(11-20) ordered Ta$_{0.5}$Nb$_{0.5}$N surface (P-6m2), slab thickness = 5.9 Å; PET-OMAD-S (machine-learned potential); surface energy: 2.53 J/m²
NiCo2SiGe (P-6m2), Cu substituting for Ni, under +1.5% of biaxial strain in the (0001) plane (on the ordered crystal's own axes), 1 in 6; DFT-PBE; lattice constant a: 3.846 Å; lattice constant c: 4.931 Å; mean distance from the doped site to its 11 nearest neighbours: 2.450 Å; change in volume per atom: -0.151 %
(100) HPbOBr surface (Pnma), slab thickness = 10.9 Å; DFT-r2SCAN; distance between the film's outermost nuclei: 9.954 Å; shortest distance between two atoms: 0.968 Å
indium gallium zinc oxide (InGaZnO$_{4}$) (R3m), (11-20) surface plane, slab thickness = 6.6 Å; DFT-PBEsol; electron affinity: 4.79 eV
(11-20) ordered In$_{0.75}$Ga$_{0.25}$P surface (R3m), slab thickness = 8.2 Å; DFT-PBEsol; ionization potential: 5.29 eV
(001) CoPdGeSi surface (P2$_{1}$), slab thickness = 14.1 Å; DFT-PBE (remark: doubtful: it includes the strain energy of another functional's geometry); surface energy: 0.69 J/m²
TiSSe (P3m1), neutral Ti vacancy, 27 atoms per supercell; PBE+D3(BJ); density of states within about 0.4 eV of the Fermi level: 0.341 states/eV per atom
B11 TiAg (P4/nmm), (110) surface, 4.1 Å film; MACE-MPA-0 (machine-learned potential); surface energy: 1.28 J/m²
Au-In-Sn compound AuInSn (R-3m), (0001) surface plane, slab thickness = 22.9 Å; DFT-PBEsol; density of states within about 0.2 eV of the Fermi level: 0.401 states/eV per atom
ordered CdSe$_{0.25}$Te$_{0.75}$ (Cm); PET-OMat-S+D3(BJ) (machine-learned potential); formation energy: -0.39 eV per atom
MoRu7 (Cmm2), neutral Mo vacancy, 32-atom cell; DFT-PBEsol; mean outward shift of the defect site's first shell of neighbours: -0.025 Å; largest shift of a host atom: 0.053 Å
BP (R-3m); DFT-HSE06; calculated band gap: 1.46 eV [observed: BP (phase not stated): band gap 2.1 eV (indirect, approximate)]